| compound | symmetry | case | method | remark | result |
|---|---|---|---|---|---|
| As₂GeO₅ | Cmc2₁ | - | DFT-PBEsol | - | formation enthalpy -1.32 eV/atom |
| CsScHgBr6 | P312 | at 1 GPa | DFT-PBEsol | without LO-TO splitting | highest Γ-point phonon frequency 252 cm⁻¹ |